Simulation summary

LDA predicts that a sheet of In5Ga3Te4Se4 in Cm (2 layers) has a theoretical band-gap energy of 0.67 eV.
PBEsol gives Zr7TaC4 in No. 156 a K0 of 129 GPa.